First-principles data

| Formula | Case | Functional | Remark | Result |
|---|---|---|---|---|
| SO₂ on the (101) face of low-cristobalite SiO₂ bearing 4.9 single silanol groups per nm² | non-dissociative adsorption, θ = 0.61 nm⁻² | r²SCAN+rVV10 | - | min. d(H···O), H-bond with surface O-H as the donor 1.95 Å; largest change in S-O bond length on adsorption 0.007 Å |
| InGaZnO₄ (amorphous, low density, 5.24 g/cm³) | Ga atom (bonded to 4 O; 3.65 Å from the defect) at interstitial H (charge -1; as H on metal; nearest metals Zn at 1.7 Å, Zn at 1.8 Å, Zn at 3.5 Å, Ga at 3.6 Å and In at 3.7 Å) | LAK on r²SCAN geometries | such values missed their lab check; a learned potential made the glass; usually not the lowest form at this charge; includes a lasting rearrangement of the glass | ⁷¹Ga quadrupolar coupling constant C_Q 10.1 MHz |
| clean α-Al₂O₃(0001) slab | surface Al atom (bonded to 3 O, and to F of the adsorbate; 0.2 Å above the adsorbate-free surface's top heavy atom) beside intact adsorbed CF4, 0.73 nm⁻² coverage | r²SCAN ΔSCF on r²SCAN+rVV10 geometries | its lab check passed, but had no case like this; its calibration, in a metal, may not carry over | Al 2p3/2 XPS peak position on a binding-energy scale zeroed at the adsorbate-free surface's vacuum level and calibrated with one measured line 79.09 eV |
| bare Ru(0001) slab | Cl atom (bonded to 3 Ru of the surface; one of 3 alike) of the adsorbed product of the step MoCl3* → MoCl2* + Cl* (earlier: MoCl5 dissociates at its bond to Cl, then the fragment gives Cl to the face), 0.99 nm⁻² coverage | r²SCAN ΔSCF on r²SCAN+rVV10 geometries | not checked against measurements; the product may have lower forms | Cl 2p3/2 BE shift (after adding the work function of the surface without adsorbates, reference: Cl attached to H in HCl vapor) -3.52 eV; Cl 2p3/2 initial-state shift vs. H-bound Cl in HCl(g), adsorbate-free surface work function added 0.98 eV; final-state relaxation contribution to the Cl 2p3/2 chemical shift from chlorine bonded to hydrogen in the free HCl molecule, vacuum-referenced by adding the adsorbate-free surface's work function -4.50 eV |
| decomposition of adsorbed Zn(C₂H₅)₂ to adsorbed Zn(C₂H₅) and adsorbed C₂H₅ on the Mo(110) surface | - | r²SCAN+rVV10//rev-vdW-DF2 | the same calculation in rev-vdW-DF2 missed its lab check; the saddle has no imaginary mode on a rigid slab; it probably has a faster way to split | intrinsic activation energy of the surface step, from the adsorbed reactant 0.09 eV; apparent activation barrier, referenced to the gas-phase reactant -1.93 eV |
| vacuum-separated HfO₂ (011) slab containing 8 cation planes and constructed from the non-centrosymmetric orthorhombic structure (space group Pca2_1) | polar axis ∥ c, 1 O_ads (peroxide)/37 Å² on each face | r²SCAN+rVV10 | not checked against measurements; it may have no barrier to the lower form; only metastable | cation layer 7 effective coordination number (layers numbered from the +P face) 6.5; cation layer 8 effective coordination number (layers numbered from the +P face) 5.8 |